crystal	case	functional	remark	energy cost of removing a neutral HfCl group with both fragment and surface held rigid [eV]
initially bare amorphous HfO2 surface with O replaced by 2 Cl (2.5 per nm²)	recoil ejection of HfCl from the surface, kick along the outward normal to the group HfCl as a whole with ligands that it shared with its neighbours, which has 3 Hf-O, 3 Hf-Cl and 1 Cl-Hf bonds to the surface and whose Hf lies 3.63 Å below the highest atom, 1.19 nm² cell at 0 K	PBEsol on r²SCAN geometries	not checked against measurements; a learned potential made the glass	19.26